Calculated properties

According to GW (G0W0@r2SCAN), O4 Pb3 Zn1 (space group Amm2) has an onset energy of strong light absorption (abs. coeff. 10/μm) of 2.399 eV, a reflectance (589 nm) of 23.33 %, a n(589 nm) of 2.846, an extinction coefficient at 589 nm of 0.234, a n(193 nm) of 2.015 and an extinction coefficient at 193 nm of 1.349.

At the r2SCAN level, Lu1 O1 Si1 (space group R-3m) shows an onset energy of strong light absorption (abs. coeff. 10/μm) of 2.094 eV, a reflectance (589 nm) of 34.99 %, a n(589 nm) of 3.831, an extinction coefficient at 589 nm of 0.482, a n(193 nm) of 1.681 and an extinction coefficient at 193 nm of 1.919.

At the HSE06 level, Mg1 Pb4 Se1 Te4 (space group I4/mmm) shows an onset energy of strong light absorption (abs. coeff. 10/μm) of 1.656 eV, a reflectance (589 nm) of 57.13 %, a n(589 nm) of 5.998, an extinction coefficient at 589 nm of 2.644, a n(193 nm) of 1.335 and an extinction coefficient at 193 nm of 1.420.

According to r2SCAN, Ag1 I6 Mn1 Sn1 Tl1 (space group R3) has an onset energy of strong light absorption (abs. coeff. 10/μm) of 2.477 eV, a reflectance (589 nm) of 24.09 %, a n(589 nm) of 2.928, an extinction coefficient at 589 nm of 0.001, a n(193 nm) of 1.539 and an extinction coefficient at 193 nm of 1.222.

At the HSE06+D3 level, ScGaCl6 (space group C2) shows an onset energy of strong light absorption (abs. coeff. 10/μm) of 5.041 eV, a reflectance (589 nm) of 8.739 %, a n(589 nm) of 1.839, an extinction coefficient at 589 nm of 0.000, a n(193 nm) of 2.035 and an extinction coefficient at 193 nm of 0.513.

At the PBEsol level, Al6 Ga1 N8 Sc1 (space group P3m1) ([0001] axis strained by +3.6%, remaining dimensions unchanged) shows an onset energy of strong light absorption (abs. coeff. 10/μm) of 3.637 eV, a reflectance (589 nm) of 17.45 %, a n(589 nm) of 2.435, an extinction coefficient at 589 nm of 0.000, a n(193 nm) of 2.679 and an extinction coefficient at 193 nm of 1.361.

According to DD-RSH-CAM, Hf1 Mg1 O6 Pb2 (space group F-43m) has an onset energy of strong light absorption (abs. coeff. 10/μm) of 4.891 eV, a reflectance (589 nm) of 13.36 %, a n(589 nm) of 2.152, an extinction coefficient at 589 nm of 0.000, a n(193 nm) of 2.622 and an extinction coefficient at 193 nm of 0.854.

At the GW (G0W0@HSE06) level, LiAgCrO4 (space group I-4) (+3.6% uniaxial strain along [001], other dimensions held) shows an onset energy of strong light absorption (abs. coeff. 10/μm) of 4.895 eV, a reflectance (589 nm) of 10.27 %, a n(589 nm) of 1.943, an extinction coefficient at 589 nm of 0.000, a n(193 nm) of 1.847 and an extinction coefficient at 193 nm of 0.515.

Measurements on unstrained SnS2 (P-3m1) find a refractive index of 2.16 (along c). At the r2SCAN+D3(BJ) level, 4H-SnS<sub>2</sub> (+1% [11-20] uniaxial strain) shows an onset energy of strong light absorption (abs. coeff. 10/μm) of 2.704 eV, a reflectance (589 nm) of 25.77 %, a n(589 nm) of 3.062, an extinction coefficient at 589 nm of 0.029, a n(193 nm) of 2.473 and an extinction coefficient at 193 nm of 2.374.

At the PBEsol level, Ca2 Se2 Te1 (space group I4/mmm) shows an onset energy of strong light absorption (abs. coeff. 10/μm) of 1.715 eV, a reflectance (589 nm) of 34.57 %, a n(589 nm) of 3.717, an extinction coefficient at 589 nm of 0.687, a n(193 nm) of 1.702 and an extinction coefficient at 193 nm of 1.867.

At the r2SCAN level, Ag1 C2 N2 Rb1 (space group R-3m) shows an onset energy of strong light absorption (abs. coeff. 10/μm) of 4.102 eV, a reflectance (589 nm) of 5.632 %, a n(589 nm) of 1.622, an extinction coefficient at 589 nm of 0.000, a n(193 nm) of 1.635 and an extinction coefficient at 193 nm of 0.374.

At the rev-vdW-DF2 level, Ni2 Se3 (space group Cmcm) shows an onset energy of strong light absorption (abs. coeff. 10/μm) of 0.630 eV, a reflectance (589 nm) of 48.57 %, a n(589 nm) of 3.298, an extinction coefficient at 589 nm of 2.679, a n(193 nm) of 1.642 and an extinction coefficient at 193 nm of 1.411.

According to GW (G0W0@PBEsol), Ca2 Ge1 O6 Sn1 (space group I4/m) has an onset energy of strong light absorption (abs. coeff. 10/μm) of 5.132 eV, a reflectance (589 nm) of 9.805 %, a n(589 nm) of 1.912, an extinction coefficient at 589 nm of 0.000, a n(193 nm) of 2.136 and an extinction coefficient at 193 nm of 0.282.

At the LDA level, Cs1 Ga1 Se2 (space group Immm) (at a pressure of 8 GPa) shows an onset energy of strong light absorption (abs. coeff. 10/μm) of 2.628 eV, a reflectance (589 nm) of 26.53 %, a n(589 nm) of 3.124, an extinction coefficient at 589 nm of 0.031, a n(193 nm) of 2.113 and an extinction coefficient at 193 nm of 2.338.

At the TASK level, double perovskite Sr2AlTaO6 (space group Fm-3m) (-1% uniaxial strain along [110]) shows an onset energy of strong light absorption (abs. coeff. 10/μm) of 5.449 eV, a reflectance (589 nm) of 10.45 %, a n(589 nm) of 1.956, an extinction coefficient at 589 nm of 0.000, a n(193 nm) of 2.079 and an extinction coefficient at 193 nm of 1.474.

At the SCAN+rVV10 level, Hg2 Mg2 S3 Se1 (space group R3m) shows an onset energy of strong light absorption (abs. coeff. 10/μm) of 2.365 eV, a reflectance (589 nm) of 21.06 %, a n(589 nm) of 2.651, an extinction coefficient at 589 nm of 0.321, a n(193 nm) of 2.399 and an extinction coefficient at 193 nm of 1.460.

At the GAM level, Hf2 O8 Si1 Zr1 (space group P-42m) shows an onset energy of strong light absorption (abs. coeff. 10/μm) of 5.009 eV, a reflectance (589 nm) of 14.70 %, a n(589 nm) of 2.244, an extinction coefficient at 589 nm of 0.000, a n(193 nm) of 2.737 and an extinction coefficient at 193 nm of 1.035.

In the lab, unstrained Pb1 Te1 (Fm-3m) shows a refractive index of 5.48 (at 18520 nm). At the PBEsol0 level, Pb1 Te1 (space group P6<sub>3</sub>/mmc) (-2% [0001] uniaxial strain) (remark: doubtful) shows an onset energy of strong light absorption (abs. coeff. 10/μm) of 2.228 eV, a reflectance (589 nm) of 46.34 %, a n(589 nm) of 5.254, an extinction coefficient at 589 nm of 0.231, a n(193 nm) of 0.753 and an extinction coefficient at 193 nm of 2.254.

At the r2SCAN+rVV10 level, CdI3 (space group C2) (+0.8% biaxial strain in the (100) plane) shows an onset energy of strong light absorption (abs. coeff. 10/μm) of 2.512 eV, a reflectance (589 nm) of 20.46 %, a n(589 nm) of 2.652, an extinction coefficient at 589 nm of 0.003, a n(193 nm) of 2.059 and an extinction coefficient at 193 nm of 0.905.

According to r2SCAN, Al1 La2 O6 Sc1 (space group I4/m) (in the unit cell of La<sub>2</sub>LuAlO<sub>6</sub>) has an onset energy of strong light absorption (abs. coeff. 10/μm) of 4.915 eV, a reflectance (589 nm) of 13.96 %, a n(589 nm) of 2.193, an extinction coefficient at 589 nm of 0.000, a n(193 nm) of 2.545 and an extinction coefficient at 193 nm of 0.891.

At the r2SCAN level, Cd4 Hf3 O12 Sn1 (space group P-1) (+3% [001] uniaxial strain) shows an onset energy of strong light absorption (abs. coeff. 10/μm) of 4.114 eV, a reflectance (589 nm) of 13.77 %, a n(589 nm) of 2.180, an extinction coefficient at 589 nm of 0.000, a n(193 nm) of 2.541 and an extinction coefficient at 193 nm of 1.097.

According to Hartree-Fock, Ca1 O3 P1 (space group R-3) has an onset energy of strong light absorption (abs. coeff. 10/μm) of 10.97 eV, a reflectance (589 nm) of 7.853 %, a n(589 nm) of 1.779, an extinction coefficient at 589 nm of 0.000, a n(193 nm) of 1.880 and an extinction coefficient at 193 nm of 0.000.

At the r2SCAN level, Ga1 N4 Sc1 Y2 (space group I-4m2) shows an onset energy of strong light absorption (abs. coeff. 10/μm) of 2.048 eV, a reflectance (589 nm) of 31.02 %, a n(589 nm) of 3.428, an extinction coefficient at 589 nm of 0.520, a n(193 nm) of 2.182 and an extinction coefficient at 193 nm of 1.416.

At the LDA level, C2 Mg1 (space group P4<sub>2</sub>/mnm) (-0.8% equibiaxial strain in (001)) shows an onset energy of strong light absorption (abs. coeff. 10/μm) of 4.532 eV, a reflectance (589 nm) of 16.18 %, a n(589 nm) of 2.346, an extinction coefficient at 589 nm of 0.000, a n(193 nm) of 1.724 and an extinction coefficient at 193 nm of 2.156.

According to mBJ, Cd5S4Se (space group I4/m) (-1% uniaxial strain along [001]) has an onset energy of strong light absorption (abs. coeff. 10/μm) of 3.416 eV, a reflectance (589 nm) of 21.52 %, a n(589 nm) of 2.731, an extinction coefficient at 589 nm of 0.002, a n(193 nm) of 1.757 and an extinction coefficient at 193 nm of 1.725.

According to GW (G0W0@r2SCAN), Cd1 Pb3 Se4 (space group I4/mmm) has an onset energy of strong light absorption (abs. coeff. 10/μm) of 2.009 eV, a reflectance (589 nm) of 47.05 %, a n(589 nm) of 5.276, a n(193 nm) of 1.019 and an extinction coefficient at 193 nm of 1.627.

Measurements on unstrained Ag3 O4 P1 (cubic H2_1, P-43n) find a refractive index of 1.975 (at 589 nm). According to BEEF-vdW, Ag3 O4 P1 (space group P-43n) (+2.25% equibiaxial strain in (001)) has an onset energy of strong light absorption (abs. coeff. 10/μm) of 3.482 eV, a reflectance (589 nm) of 13.77 %, a n(589 nm) of 2.164, an extinction coefficient at 589 nm of 0.161, a n(193 nm) of 1.584 and an extinction coefficient at 193 nm of 1.015.

According to DD-r2SCANH, Co1 H6 Na1 Rb2 (space group P-3m1) (+3.6% [0001]/[1-100] shear strain) has an onset energy of strong light absorption (abs. coeff. 10/μm) of 8.305 eV, a reflectance (589 nm) of 4.457 %, a n(589 nm) of 1.535, an extinction coefficient at 589 nm of 0.000, a n(193 nm) of 1.743 and an extinction coefficient at 193 nm of 0.000.

At the TASK level, KBaHgSb (space group P-43m) shows an onset energy of strong light absorption (abs. coeff. 10/μm) of 1.953 eV, a reflectance (589 nm) of 44.09 %, a n(589 nm) of 4.601, a n(193 nm) of 1.892 and an extinction coefficient at 193 nm of 1.125.

At the r2SCAN level, Sc6TeO12 (space group R-3) (at 4 GPa) shows an onset energy of strong light absorption (abs. coeff. 10/μm) of 5.285 eV, a reflectance (589 nm) of 12.97 %, a n(589 nm) of 2.126, an extinction coefficient at 589 nm of 0.000, a n(193 nm) of 2.788 and an extinction coefficient at 193 nm of 0.899.

When SnO2 (P42/mnm) is measured, the refractive index is 2.1. At the r2SCAN level, columbite-type SnO<sub>2</sub> shows an onset energy of strong light absorption (abs. coeff. 10/μm) of 4.093 eV, a reflectance (589 nm) of 12.75 %, a n(589 nm) of 2.111, an extinction coefficient at 589 nm of 0.016, a n(193 nm) of 2.268 and an extinction coefficient at 193 nm of 0.578.

According to GW (G0W0@r2SCAN), As2 Cs1 Mg3 P1 Zn1 (space group Pmm2) (-0.5% equibiaxial strain in (010)) has an onset energy of strong light absorption (abs. coeff. 10/μm) of 3.151 eV, a reflectance (589 nm) of 24.43 %, a n(589 nm) of 2.954, an extinction coefficient at 589 nm of 0.029, a n(193 nm) of 1.477 and an extinction coefficient at 193 nm of 2.328.